| Formula | Symmetry | System | Functional | Remark | Result |
|---|---|---|---|---|---|
| Sn3S4Se2 | C2/m, #12 | - | rVV10 | - | shear modulus (VRH average) 18.78 GPa; Hill Young's modulus E_H 47.78 GPa; Poisson's ratio ν_H in the Hill approximation 0.272 |
| Sn2PbMgTe4 | P2/m, #10 | biaxial ε_∥ = +4.5%, (001) plane | SCAN | - | strain energy per atom 24.18 meV atom⁻¹; average in-plane stress (tensile positive) 2.649 GPa |
| PdSrSb | P-6m2, #187 | +3% uniaxial deformation along [1-100], cell otherwise fixed | GGA-PBEsol | - | theoretical VBM–CBM gap 0.00 eV |
| Al3CuAg2 | Pm, #6 | - | HSE | - | B_0 94 GPa |
| PdIrO4 | Cmmm, #65 | biaxial ε_∥ = +2.25%, (001) plane | GGA-PBEsol | doubtful | wavenumber of the lowest-lying optical phonon at the Brillouin zone centre (negative if imaginary) -123.4 cm-1 |
| Sn2CdZnO6 | R3, #146 | - | HSE | - | theoretical lowest direct bandgap 2.729 eV |
| AlNaS2 | C2/c, #15 | - | HSE | - | theoretical VBM–CBM gap 4.52 eV |
| Nb3VPt6Zn2 | I4mm | - | r²SCAN | - | heat of formation -0.68 eV/atom |
| Au3Sr | R-3m, #166 | - | WC | - | D(E) averaged from about 0.2 eV below to about 0.2 eV above E_F 0.318 states/eV per atom; average Fermi velocity 7.734 10⁵ m/s |
| Ru4CrV3 | Im-3m, #229 | - | r²SCAN | doubtful | heat of formation -0.24 eV/atom |
| CdSr2O3 | I4/mmm, #139 | - | LDA | - | effective mass of electrons 0.31 m₀ |
| ordered Mg0.8Hg0.2O | I4/m, #87 | - | TPSSh | - | mean atomic volume 10.6 Å³/atom |
| AlGaScN3 | I4mm, #107 | under 5 GPa | DD-PBE0 | - | theoretical lowest direct bandgap 1.502 eV |
| Fe2Mn | Cmcm, #63 | biaxial ε_∥ = -2.4%, (100) plane | MEAM (force field) | without LO-TO splitting | highest phonon wavenumber at q = 0 (without LO–TO splitting) 273 cm-1 |
| InZnHf4N2 | P-6m2, #187 | - | r2SCAN+rVV10+SOC | - | mean atomic volume 15.9 Å³/atom |
| CuPdV2S4 | P-3m1, #164 | - | PBEsol+DMFT | - | largest long-lived d-shell local moment in the paramagnetic state 0.215 Bohr magnetons; maximum instantaneous local moment of a d shell 1.817 Bohr magnetons; quasiparticle mass renormalization 1.329 |